Sr-Ag-Al compound SrAg5Al7 (Imm2) by r2SCAN -> Ag 4d electron count per atom (filled states) 9.7, centroid of the occupied Ag 4d PDOS (EF = 0) -5.89 eV, Al 3p electron count per atom (filled states) 2.4, centroid of the occupied Al 3p PDOS (EF = 0) -3.65 eV
Sc-Ru-Ga compound Sc2RuGa3 (R-3m) by r2SCAN -> Ga 4p electron count per atom (filled states) 2.4, centroid of the occupied Ga 4p PDOS (EF = 0) -3.55 eV
HfNi4As2 (hafnium nickel arsenide) (P4_2/mnm) by r2SCAN -> As 4p electron count per atom (filled states) 3.8, centroid of the occupied As 4p PDOS (EF = 0) -5.39 eV
LiCa3RuO6 (lithium calcium ruthenium oxide) (R-3c) by r2SCAN -> Ru 4d electron count per atom (filled states) 5.6, normalized first moment of the occupied Ru 4d projected density of states about the VBM -4.20 eV, O 2p electron count per atom (filled states) 5.2, normalized first moment of the occupied O 2p projected density of states about the VBM -2.44 eV
Au-Ag-Al compound Au2AgAl (P4/mmm) by r2SCAN -> Au 5d electron count per atom (filled states) 9.7, centroid of the occupied Au 5d PDOS (EF = 0) -5.40 eV, Ag 4d electron count per atom (filled states) 9.9, centroid of the occupied Ag 4d PDOS (EF = 0) -4.63 eV, Al 3p electron count per atom (filled states) 2.5, centroid of the occupied Al 3p PDOS (EF = 0) -5.06 eV
Y3Au4Ga7 (C2/m) by r2SCAN -> Ga 4p electron count per atom (filled states) 2.3, centroid of the occupied Ga 4p PDOS (EF = 0) -3.53 eV
BaNiC2 (Amm2) by r2SCAN -> Ba 5p electron count per atom (filled states) 6.0, normalized first moment of the occupied Ba 5p projected density of states about the VBM -13.38 eV, Ni 3d electron count per atom (filled states) 8.8, normalized first moment of the occupied Ni 3d projected density of states about the VBM -1.71 eV, C 2p electron count per atom (filled states) 3.4, normalized first moment of the occupied C 2p projected density of states about the VBM -4.60 eV
BaMgB12 (barium magnesium boride) (Fm-3m) by r2SCAN -> Ba 5p electron count per atom (filled states) 5.9, normalized first moment of the occupied Ba 5p projected density of states about the VBM -12.28 eV, B 2p electron count per atom (filled states) 2.6, normalized first moment of the occupied B 2p projected density of states about the VBM -4.41 eV